Formula & System & Functional & Remark & Segregation energy from its most stable site in bulk W (negative if bound) (most stable site) [eV] \\
\hline
Mo segregated to the Σ3 (111)[1$\bar{1}$0] symmetric tilt GB in body-centred cubic W & GB solute coverage = 1.44 atoms nm⁻² & PBEsol & the same calculation in r2SCAN missed its lab check & -0.11 \\